compound; space group; method; result
TmRhGe; Pnma; r2SCAN meta-GGA; "average Bader volume per Tm atom 14.9 Å³; average Bader volume per Rh atom 20.7 Å³; average Bader volume per Ge atom 18.4 Å³"
KCuTiSe₂S; P2₁/m; r2SCAN meta-GGA; "average Bader volume per K atom 20.9 Å³; average Bader volume per Cu atom 13.1 Å³; average Bader volume per Ti atom 9.5 Å³; average Bader volume per Se atom 31.6 Å³; average Bader volume per S atom 26.5 Å³"
BaRhCu2; R3m; r2SCAN meta-GGA; "average Bader volume per Ba atom 28.9 Å³; average Bader volume per Rh atom 23.2 Å³; average Bader volume per Cu atom 17.5 Å³"
Er₄Ni₂InGe₄; C2/m; r2SCAN meta-GGA; "average Bader volume per Er atom 16.2 Å³; average Bader volume per Ni atom 15.2 Å³; average Bader volume per In atom 26.8 Å³; average Bader volume per Ge atom 22.2 Å³"
KAuTe; P6₃/mmc; r2SCAN+rVV10; "average Bader volume per K atom 20.9 Å³; average Bader volume per Au atom 31.8 Å³; average Bader volume per Te atom 38.4 Å³"
Sc₂ZrSe₄; C2/m; r2SCAN meta-GGA; "average Bader volume per Sc atom 11.1 Å³; average Bader volume per Zr atom 15.0 Å³; average Bader volume per Se atom 31.6 Å³"
Ca₆Sn₂NCl; Fm3̄m; r2SCAN+rVV10; "average Bader volume per Ca atom 15.2 Å³; average Bader volume per Sn atom 60.7 Å³; average Bader volume per N atom 18.3 Å³; average Bader volume per Cl atom 25.8 Å³"
ZnGa₂TeO₆; C2/c; r2SCAN meta-GGA; "average Bader volume per Zn atom 9.2 Å³; average Bader volume per Ga atom 8.7 Å³; average Bader volume per Te atom 14.7 Å³; average Bader volume per O atom 13.2 Å³"
K₂Mn(SO₄)F₃; Pbcn; r2SCAN+U; "average Bader volume per K atom 20.3 Å³; average Bader volume per Mn atom 7.6 Å³; average Bader volume per S atom 3.5 Å³; average Bader volume per O atom 16.7 Å³; average Bader volume per F atom 15.4 Å³"
FeAgZn₄; P4/mmm; r2SCAN meta-GGA; "average Bader volume per Fe atom 12.8 Å³; average Bader volume per Ag atom 16.8 Å³; average Bader volume per Zn atom 13.7 Å³"
V₄PdPt₅; P4/mmm; r2SCAN meta-GGA; "average Bader volume per V atom 9.7 Å³; average Bader volume per Pd atom 14.6 Å³; average Bader volume per Pt atom 18.1 Å³"
NiIr; P4/mmm; r2SCAN meta-GGA; "average Bader volume per Ni atom 9.5 Å³; average Bader volume per Ir atom 15.4 Å³"
Rh₉IrZn₂; P4/mmm; r2SCAN meta-GGA; "average Bader volume per Rh atom 14.3 Å³; average Bader volume per Ir atom 15.0 Å³; average Bader volume per Zn atom 10.3 Å³"
LaNiRh₄Sn₂; R3̄m; r2SCAN meta-GGA; "average Bader volume per La atom 21.6 Å³; average Bader volume per Ni atom 11.0 Å³; average Bader volume per Rh atom 18.9 Å³; average Bader volume per Sn atom 17.2 Å³"
SmCuAl; P-62m; r2SCAN meta-GGA; "average Bader volume per Sm atom 19.4 Å³; average Bader volume per Cu atom 22.5 Å³; average Bader volume per Al atom 17.5 Å³"
Tl₄Y₃US₈; R3̄m; r2SCAN+rVV10; "average Bader volume per Tl atom 29.7 Å³; average Bader volume per Y atom 14.6 Å³; average Bader volume per U atom 20.9 Å³; average Bader volume per S atom 29.3 Å³"